Calculated properties

Formula	Symmetry	System	Functional	Result
Sr2Ni5Zn5	Pmmm	-	r²SCAN	line resistivity at 8 nm linewidth and 300 K (square cross-section, r2SCAN with any spin-orbit coupling correction) 12.5 μΩ·cm; τ_Drude (300 K, r2SCAN, SOC-corrected where applicable) 15.5 fs; ρph(77 K) from Ziman's formula (r2SCAN, with any SOC correction) 2.85 μΩ·cm; plasma frequency ωp (r²SCAN, with any spin-orbit correction) 4.37 eV; relative increase in electron-phonon resistivity with temperature at 300 K in r²SCAN (spin-orbit correction included, if any) 0.355 % per K; resistivity anisotropy ρ_max/ρ_min (r2SCAN, with any spin-orbit correction) 4.18
ZnLa3O	Cmcm	spin-orbit: if heavy	r²SCAN	line resistivity at 8 nm linewidth and 300 K (square cross-section, r2SCAN with any spin-orbit coupling correction) 110.4 μΩ·cm
Cu2LaGe2	I4/mmm	-	r²SCAN	line resistivity at 8 nm linewidth and 300 K (square cross-section, r2SCAN with any spin-orbit coupling correction) 25.7 μΩ·cm; τ_Drude (300 K, r2SCAN, SOC-corrected where applicable) 12.8 fs; ρph(77 K) from Ziman's formula (r2SCAN, with any SOC correction) 2.70 μΩ·cm; plasma frequency ωp (r²SCAN, with any spin-orbit correction) 5.08 eV; temperature coefficient of the phonon-limited resistivity at 300 K 0.354 % per K; resistivity anisotropy ρ_max/ρ_min (r2SCAN, with any spin-orbit correction) 1.26
AlRh4Sc3	P4/mmm	spin-orbit: if heavy	r²SCAN	line resistivity at 8 nm linewidth and 300 K (square cross-section, r2SCAN with any spin-orbit coupling correction) 18.4 μΩ·cm